| Crystal | Symmetry | Theory | Remark | Result |
|---|---|---|---|---|
| La2Co3NiAs4 | P-4m2 | DFT-r2SCAN | - | 5d orbital population per La atom (occupied states) 2.3; 4f orbital population per La atom (occupied states) 0.2; occupied La 4f band center relative to the Fermi level -1.80 eV; 3d orbital population per Co atom (occupied states) 7.9; occupied Co 3d band center relative to the Fermi level -1.75 eV; 3d orbital population per Ni atom (occupied states) 8.9 |
| AgCuIn2S8Sn2 | Imm2 | r2SCAN shifted to the HSE06 gap | - | computed offset of the absorption onset above the band gap 0.16 eV; direct optical absorption onset E_onset at 10 μm⁻¹ 2.33 eV; direct absorption coefficient at 589 nm 8.1 per μm; η_max of an ideal 0.5 μm thick solar cell (direct transitions only) 27.2 % |
| olivine-type Mg2S4Si | - | DFT-r2SCAN | - | electric field gradient V_zz at Si -0.80 ×10²¹ V/m²; EFG asymmetry parameter η at the Si site 0.34 |
| BaIn5Pt2 | Immm | DFT-r2SCAN | - | C44 31.5 GPa; C55 33.0 GPa; C66 44.2 GPa |
| Ba2Mg6Si3 | P-62m | DFT-r2SCAN | - | number of electrons outside the atoms per formula unit 1.31 |
| Al5CaCu2 | Immm | DFT-r2SCAN | - | reflectivity (450 nm) 67 %; reflectivity (550 nm) 64 %; reflectivity (633 nm) 58 %; reflectivity (650 nm) 58 % |
| CsCePo2 | R-3m | r2SCAN+rVV10 | - | Bader volume averaged over Cs sites 41.9 Å^3; Bader volume averaged over Ce sites 24.3 Å^3; Bader volume averaged over Po sites 56.0 Å^3 |
| Cs2NpTe3 | Cmcm | DFT-HSE06 | - | computed band gap 0.51 eV |
| KNaSe | Pnma | r2SCAN+rVV10 shifted to the HSE06 gap | - | n (E ∥ a, λ = 589 nm) 2.03; index of refraction along b at a wavelength of 589 nm 2.03; RI at 589 nm (along c) 2.05 |
| As2Cu4O9 | Pnma | DFT-r2SCAN | - | energy above the convex hull 13 meV/atom; E_coh per atom 4.15 eV atom⁻¹; calculated density 4.98 g/cm3 |
| CaCo5Ge3 | Cmcm | DFT-r2SCAN | - | 3d orbital population per Co atom (occupied states) 7.9; occupied Co 3d band center relative to the Fermi level -2.28 eV; 4s orbital population per Ge atom (occupied states) 1.5; occupied Ge 4s band center relative to the Fermi level -9.42 eV; 4p orbital population per Ge atom (occupied states) 3.3; occupied Ge 4p band center relative to the Fermi level -3.69 eV |
| Tl2Tm2PaSe6 | C2/m | DFT-HSE06 | 4f levels left out | computed band gap 2.17 eV |
| AlCoY | Pnma | DFT-r2SCAN | - | V/N 18.4 Å^3/atom |
| Bi4PbS7 | Cm | r2SCAN shifted to the HSE06 gap + spin-orbit coupling | - | refractive index n for 589 nm light polarised normal to (001) 4.10; index of refraction along b at a wavelength of 589 nm 4.89; n (E ∥ a, λ = 589 nm) 4.77 |
| Co3Fe | P4/nmm | DFT-r2SCAN | - | smallest cobalt–cobalt separation d_min 2.41 Å; Fe–Co nearest-neighbor distance 2.44 Å |
| AlGaNa2Se4 | I-4 | r2SCAN+rVV10 | - | conduction-band density-of-states effective mass 0.25 m_0; 300 K effective density of conduction-band states N_C 3.1e+18 per cm³; energy separation between the two lowest conduction bands 1.03 eV; hole effective mass m_p* 0.72 m_0; m_dh* 0.75 m_0; effective density of states in the valence band at 300 K 1.6e+19 per cm³ |
| AuFrNpSe3 | Cmcm | r2SCAN+rVV10 | - | conduction-band effective mass 4.50 m_0 |
| BaIn2MgRu | P4/mmm | DFT-r2SCAN | - | optical dielectric constant (real part, 633 nm) 12; imaginary part of the dielectric function at 633 nm 15 |
| Magnéli phase O11Ti6 | - | r2SCAN+U | - | conduction-band effective mass 6.50 m_0 |
| Cs2LaNdSe4 | P2/m | r2SCAN+rVV10 | - | avg. Bader charge (Cs) 0.77 e; avg. Bader charge (La) 1.86 e; avg. Bader charge (Nd) 1.90 e; avg. Bader charge (Se) -1.33 e |
| AlBaLaTe4 | P21/m | r2SCAN+rVV10 | - | avg. Bader charge (Ba) 1.45 e; avg. Bader charge (La) 1.77 e; avg. Bader charge (Al) 2.03 e; avg. Bader charge (Te) -1.31 e |
| GaIr4Zn5 | C2/m | DFT-r2SCAN | - | ΔE_f -0.26 eV atom⁻¹ |
| CsLaO3Pd | C2/m | DFT-r2SCAN | - | V/N 18.0 Å^3/atom |
| H2Na2Se | C2/c | DFT-r2SCAN | - | electric field gradient V_zz at Na 0.128 ×10²¹ V/m²; EFG asymmetry parameter η at the Na site 0.31; magnitude of e²qQ/h at the Na site 0.322 MHz; frequency of the uppermost Na NQR line 0.164 MHz; electric field gradient V_zz at H 3.02 ×10²¹ V/m²; EFG asymmetry parameter η at the H site 0.00 |